First-principles data

According to r2SCAN meta-GGA, thallium protactinium oxide (TlPaO₄) in I4₁/a, no. 88 has a formation energy from the elements of -2.55 eV/atom.
According to r2SCAN+rVV10, cesium silver iodide (CsAg₄I₅) in P2₁3, no. 198 has a formation energy from the elements of -0.58 eV/atom.
At the r2SCAN meta-GGA level, barium niobium oxide (BaNb₂O₆) in P3̄1m, no. 162 shows a formation energy from the elements of -3.10 eV/atom.
At the r2SCAN meta-GGA level, AgO₁₂ScSr₄Te₂ in P1̄, no. 2 shows a formation energy from the elements of -2.38 eV/atom.
According to r2SCAN meta-GGA, Cs₈F₂₁H₃K₄La₄ in P1̄, no. 2 has a formation energy from the elements of -3.13 eV/atom.
According to r2SCAN+rVV10, CaH₃IO₆ in R3, no. 146 has a formation energy from the elements of -1.22 eV/atom.
According to r2SCAN meta-GGA, rhenium cobalt silicide (Re₃CoSi₄) in R3, no. 146 has a formation energy from the elements of -0.32 eV/atom.
According to r2SCAN meta-GGA, aluminum zirconium tantalum nitride (Al₂Zr₂TaN₆) in R3̄m, no. 166 (non-spin-polarized) has a formation energy from the elements of -1.42 eV/atom.